Calculated properties

We ran r²SCAN on the (010) facet of BaRuO₄F [P1̄] (outermost layer O, subsurface O, from the bulk band edges) and found that its electron affinity is 5.8 eV.
We ran HSE on a Mg-for-Sc substitution (MgSc) in KScO₂ [R3̄m] (remark: further charges may be stable) and found that its transition level above valence band (+1/0) is 0.60 eV, its transition level below conduction band (+1/0) is 4.77 eV, its transition level above valence band (0/-1) is 0.66 eV and its transition level below conduction band (0/-1) is 4.70 eV.